First-principles data

formula, symmetry, functional, result
ClGeI2Tl, No. 7, r2SCAN with spin-orbit coupling, r²SCAN spin-splitting energy ΔE at the VBM 2 meV; valence-band-edge Rashba constant calculated with r²SCAN 0.22 eV Å; r²SCAN VB-edge uniaxial spin fraction 60 %; overall proportion of VBM spin polarization along one axis from r2SCAN 60 %; CBM spin splitting (r2SCAN) 80 meV
MoTe4W, No. 187, r2SCAN with spin-orbit coupling, r²SCAN spin-splitting energy ΔE at the VBM 507 meV; CBM spin splitting (r2SCAN) 71 meV; valley splitting at the valence band maximum (r2SCAN) 507 meV
InS2Y, No. 166, r2SCAN with spin-orbit coupling, r²SCAN spin-splitting energy ΔE at the VBM 0.000 meV; valence-band-edge Rashba constant calculated with r²SCAN 0.00 eV Å; CBM spin splitting (r2SCAN) 0.000 meV; Rashba parameter at the conduction band minimum (r2SCAN) 0.00 eV Å; valley splitting at the valence band maximum (r2SCAN) 0.000 meV
Bi2I5LaTe2, No. 6, r2SCAN with spin-orbit coupling, "r²SCAN spin-splitting energy ΔE at the VBM 153 meV; CBM spin splitting (r2SCAN) 214 meV; Rashba parameter at the conduction band minimum (r2SCAN) 2.01 eV Å; proportion of conduction band edge spin polarization along one axis, r2SCAN meta-GGA 52 %; overall single-axis fraction of the CBM spin texture (r2SCAN) 51 %"
Bi2CdHfO6, No. 146, r2SCAN with spin-orbit coupling, "r²SCAN spin-splitting energy ΔE at the VBM 15 meV; CBM spin splitting (r2SCAN) 362 meV; Rashba parameter at the conduction band minimum (r2SCAN) 1.18 eV Å; proportion of conduction band edge spin polarization along one axis, r2SCAN meta-GGA 97 %; overall single-axis fraction of the CBM spin texture (r2SCAN) 88 %"
Tl3OBr, P63/mmc, r2SCAN with spin-orbit coupling, r²SCAN spin-splitting energy ΔE at the VBM 0.000 meV; valence-band-edge Rashba constant calculated with r²SCAN 0.00 eV Å; CBM spin splitting (r2SCAN) 0.000 meV; Rashba parameter at the conduction band minimum (r2SCAN) 0.00 eV Å; valley splitting at the valence band maximum (r2SCAN) 0.000 meV
cuprous iodide-V, -, r2SCAN with spin-orbit coupling, r²SCAN spin-splitting energy ΔE at the VBM 0.000 meV; valence-band-edge Rashba constant calculated with r²SCAN 0.00 eV Å; CBM spin splitting (r2SCAN) 0.000 meV; Rashba parameter at the conduction band minimum (r2SCAN) 0.00 eV Å; valley splitting at the valence band maximum (r2SCAN) 0.000 meV
RbICl, I4/mmm, r2SCAN with spin-orbit coupling, r²SCAN spin-splitting energy ΔE at the VBM 0.000 meV; valence-band-edge Rashba constant calculated with r²SCAN 0.00 eV Å; CBM spin splitting (r2SCAN) 0.000 meV; Rashba parameter at the conduction band minimum (r2SCAN) 0.00 eV Å; valley splitting at the valence band maximum (r2SCAN) 0.000 meV
AsSbTe3, No. 164, r2SCAN with spin-orbit coupling, r²SCAN spin-splitting energy ΔE at the VBM 0.000 meV; valence-band-edge Rashba constant calculated with r²SCAN 0.00 eV Å; CBM spin splitting (r2SCAN) 0.000 meV; Rashba parameter at the conduction band minimum (r2SCAN) 0.00 eV Å; valley splitting at the valence band maximum (r2SCAN) 0.000 meV
Se2TlY, No. 166, r2SCAN with spin-orbit coupling, r²SCAN spin-splitting energy ΔE at the VBM 0.000 meV; valence-band-edge Rashba constant calculated with r²SCAN 0.00 eV Å; CBM spin splitting (r2SCAN) 0.000 meV; Rashba parameter at the conduction band minimum (r2SCAN) 0.00 eV Å; valley splitting at the valence band maximum (r2SCAN) 0.000 meV
KICl2 (potassium dichloroiodate(I)), No. 61, r2SCAN with spin-orbit coupling, r²SCAN spin-splitting energy ΔE at the VBM 0.000 meV; valence-band-edge Rashba constant calculated with r²SCAN 0.00 eV Å; CBM spin splitting (r2SCAN) 0.000 meV; Rashba parameter at the conduction band minimum (r2SCAN) 0.00 eV Å; valley splitting at the valence band maximum (r2SCAN) 0.000 meV
AgAlTe2 (silver aluminium telluride), No. 26, r2SCAN with spin-orbit coupling, r²SCAN spin-splitting energy ΔE at the VBM 2 meV; valence-band-edge Rashba constant calculated with r²SCAN 0.20 eV Å; r²SCAN VB-edge uniaxial spin fraction 97 %; overall proportion of VBM spin polarization along one axis from r2SCAN 96 %; CBM spin splitting (r2SCAN) 0.000 meV